First-principles data

| Compound | Method | Valence offset (film less substrate) [eV] | Conduction offset (film less substrate) [eV] |
|---|---|---|---|
| Fm-3m NaCl(100) on P21/m ZrS3(001) | r²SCAN+rVV10 with HSE06 band edges | -0.959 | 3.76 |
| Fm-3m AgBr(100) on P63/mmc CuScO2(11-20) | r²SCAN+rVV10 with HSE06 band edges | -0.193 | -1.90 |